[r2SCAN+rVV10] unsupported (011) nanosheet comprising 8 cationic layers of m-ZrO2 (P21/c), 2-by-1 cell, both faces clean (remark: not checked against measurements; the k-mesh can miss a band edge): E_vac − E_VBM averaged over both surfaces = 6.31 eV, electron affinity χ (two-surface average) = 2.11 eV, calculated VBM–CBM gap (counting any surface states) = 4.20 eV
[r2SCAN+rVV10] a free-standing (100) film of 5 cation layers cut from monoclinic (P21/c) HfO2, bare (remark: not checked against measurements; the k-mesh can miss a band edge): IP (surface with the higher vacuum level) = 7.54 eV, ionization potential (IP) at the face with the lower vacuum level = 7.29 eV, electron affinity (EA) at the higher-vacuum-level face = 3.31 eV, electron affinity χ at the face with the lower vacuum level = 3.05 eV, calculated VBM–CBM gap (counting any surface states) = 4.24 eV
[one-shot HSE06 on r2SCAN+rVV10 orbitals and geometries] unsupported (001) nanosheet comprising 2 cationic layers of m-Hf0.5Zr0.5O2 (P21/c), alternating Hf/Zr layers, 2 substitution(s) of 2 F for one O per 27 Å² cell on each side (remark: this method missed its lab check; the k-mesh can miss a band edge): IP (bulk VBM, higher-vacuum-level side) = 10.53 eV, depth of the bulk valence band maximum below the lower of the two surface vacuum levels = 10.43 eV